First-principles data

We ran PBE+U on orthorhombic CsAgVF₆ in Imma, No. 74 and found that its formation energy per atom is -2.70 eV per atom.
We ran PET-MAD-S 1.6 (machine-learned potential) on cubic AgMgAuSn in F-43m, No. 216 and found that its formation energy per atom is -0.16 eV per atom.
When monoclinic ZnCrSi in C2, No. 5 is calculated with SevenNet-l3i5 (machine-learned potential), the formation energy per atom is -0.01 eV per atom.
We ran DFT (LDA) on monoclinic ordered Mg₀.₅Zn₀.₅O in Cm, No. 8 (remark: doubtful: it includes the strain energy of another functional's geometry) and found that its formation energy per atom is -2.17 eV per atom.